Calculated properties

At the rev-vdW-DF2 level, the reaction Ru(Me-amd)2* + H* → Ru(Me-amd)* + HMe-amd* on Ru(10-15) (HMe-amd: N,N'-dimethylacetamidine, Me-amd: N,N'-dimethylacetamidinate) (remark: this method puts whole depositions too far uphill) shows a ΔE of reaction with adsorbates at infinite separation of 0.02 eV.